Computed values

Q: What does GLLB-SC give for Ba2HfZrO6 in P4/mmm (at 6 GPa) (remark: doubtful)?
A: The harmonic average of the effective mass of holes over crystal directions is 1.446 m₀.